{"compound": "YBiSe3", "space_group": "P21/m", "system": "electrons", "method": "HSE06 with spin–orbit coupling", "Seebeck coefficient at 300 K (doping 1e+18 per cm³) [μV/K]": -419, "Seebeck coefficient at 300 K (doping 1e+19 per cm³) [μV/K]": -227, "Seebeck coefficient at 300 K (doping 1e+20 per cm³) [μV/K]": -82, "Seebeck coefficient at 300 K (doping 1e+21 per cm³) [μV/K]": -18}
{"compound": "La2GeO4(CO3)", "space_group": "P-1", "method": "DFT-HSE06", "electronic permittivity": 3.39, "refractive index": 1.84, "birefringence": 0.082, "reflectance below the gap": 0.088, "electronic polarisability [Å³ per formula unit]": 15.6}
{"compound": "β-PbO", "space_group": "Pbcm", "system": "absolute temperature 300 K", "method": "r²SCAN+rVV10", "median speed (heat carriers along the worst direction) [km/s]": 1.0, "median lifetime (heat carriers along the worst direction) [ps]": 63}
{"compound": "ScSiTe3", "space_group": "P-31m", "method": "r²SCAN+rVV10", "mean phonon frequency (Sc) [cm-1]": 186, "mean phonon frequency (Si) [cm-1]": 336, "mean phonon frequency (Te) [cm-1]": 101}
{"compound": "Na2MgSi5O12", "space_group": "P2/c", "system": "electrons", "method": "HSE06 with spin–orbit coupling", "Seebeck coefficient at 300 K (doping 1e+18 per cm³) [μV/K]": -388, "Seebeck coefficient at 300 K (doping 1e+19 per cm³) [μV/K]": -199, "Seebeck coefficient at 300 K (doping 1e+20 per cm³) [μV/K]": -59}
{"compound": "MgF2", "space_group": "Pbcn", "method": "DFT-r2SCAN", "rms displacement at 298 K (Mg, a) [Å]": 0.078, "rms displacement at 298 K (Mg, b) [Å]": 0.077, "rms displacement at 298 K (Mg, c) [Å]": 0.074, "rms displacement at 298 K (F, a) [Å]": 0.091, "rms displacement at 298 K (F, b) [Å]": 0.089, "rms displacement at 298 K (F, c) [Å]": 0.086}
{"compound": "MnZr(AsO4)2", "space_group": "I-4m2", "system": "absolute temperature 600 K", "method": "r²SCAN+U", "frequency below which heat is carried (50%) [cm-1]": 81, "frequency below which heat is carried (90%) [cm-1]": 225}
{"compound": "InB4O7", "space_group": "Pmn21", "system": "absolute temperature 600 K", "method": "DFT-r2SCAN", "lattice thermal conductivity (a) [W/(m K)]": 2.9, "lattice thermal conductivity (b) [W/(m K)]": 4.9, "lattice thermal conductivity (c) [W/(m K)]": 4.6}